## PdNiSi in Amm2, (010)-oriented surface, 22.5 Å thick
GGA-PBEsol results
density of states within about 0.2 eV of the Fermi level: 0.299 states/eV per atom

## WMo$_{3}$ in Cmmm
SevenNet-0 (machine-learned potential) results
volume: 16.0 Å³ per atom

## molybdenum tetraboride (MoB$_{4}$) in Immm
PET-OMAD-S (machine-learned potential) results
volume: 8.4 Å³ per atom

## CrSi2-type tantalum digermanide
WC results
density of states within about 0.4 eV of the Fermi level: 0.324 states/eV per atom

## wurtzite boron phosphide in P6$_{3}$mc, (10$\bar{1}$0)-oriented surface, 5.5 Å thick
GGA-PBE results
ionization potential: 5.44 eV

## silica (SiO$_{2}$) in Cc, (010)-oriented surface, 8.7 Å thick
HSE06@PBE results
ionization potential: 7.78 eV
experiment: SiO2 (amorphous): ionisation energy = 9.4 eV

## CsK$_{3}$Ag$_{2}$SbBi in Pm
r2SCAN+rVV10 results
remark: doubtful
hole mass (harmonic mean over directions): 2.196 m_e

## SrSnS$_{3}$ in Pnma, neutral V$_{\mathrm{S}}$ defect (next to 2 Sn), relative to the pure elements, supercell of 40 atoms
PET-OMAD-S+D3(BJ) (machine-learned potential) results
formation energy: 2.08 eV

## Hf$_{2}$GeSiO$_{8}$ in I$\bar{4}$m2, N$_{\mathrm{O}}$ defect (next to 1 Si), 12.5% N doping
GGA-PBEsol results
lattice constant a: 6.671 Å
lattice constant c: 6.144 Å
mean distance from the doped site to its nearest neighbour: 1.729 Å
change in volume per atom: 1.791 %

## Mg4ZnO5 in C2/m
GGA-PBEsol results
volume: 9.4 Å³ per atom

## Ti$_{3}$Co$_{2}$NiGeSi$_{2}$ in Pm
GGA-PBEsol results
formation energy: -0.80 eV per atom

## lithium aluminide (LiAl), (110)-oriented slab, thickness ~11 Å, Zn replacing the outermost Li atoms
GGA-PBE results
remark: doubtful
height between the outermost atoms: 9.651 Å